LDA on r2SCAN+rVV10 geometries predicts that a shorted capacitor of wurtzite Al0.67Sc0.33N (0001) between Mo(110) electrodes (8 cation planes thick, ordered alloy with zigzag chains of the rarer cation, bcc Mo strained to fit the film, abrupt single-domain model, with Al in place of all the outermost cations at its top interface, polarized away from the top interface) (remark: the same calculation in HSE06 missed its lab check) has an EC − EF at the interface that the polarisation points away from of 0.69 eV, an n-type Schottky barrier with polarisation pointing towards the interface of 1.14 eV, a hole Schottky barrier height with polarization pointing away from the interface of 2.16 eV and a hole injection barrier at the electrode to which the polarization points of 1.71 eV.
ωB97M-V/SMD//B3LYP-D4 predicts that the aqueous cleavage of the Hf-N bond of Hf(OH)3-NHHf(OH)3 (a cluster model of the oxidised surface of a nitride of Hf) by acid hydrolysis with H3O⁺ (3 further explicit waters, etchant at 1 mol/L, hydrolysis) (remark: this method missed its lab check; the change with temperature is unreliable; the vibrations don't confirm a saddle; the metal has fewer neighbors than in many solids, so may react far more easily than its film; the metal may hold too few waters; ωB97M-V's barriers on metals are below measured ones; forms with a further bridge, which can be much lower, were left out) has a ΔG‡(80 °C, largest rise from reactants or any earlier minimum) of 54.8 kJ/mol, a log10 of the Eyring rate constant per bond (s⁻¹) at 80 °C and 1 M etchant of 4.8, a ΔG‡(160 °C, largest rise from reactants or any earlier minimum) of 54.7 kJ/mol and a log10 of the Eyring rate constant per bond (s⁻¹) at 160 °C and 1 M etchant of 6.4.